{"compound": "P diffusion along the Σ5 (310)[001] symmetric tilt grain boundary in bcc Mo", "method": "DFT (r2SCAN)", "remark": "this method missed its lab check", "migration barrier of the P interstitial or interstitialcy (along [001]) [eV]": 1.83, "migration barrier of the P interstitial or interstitialcy (along [1-30]) [eV]": 1.83}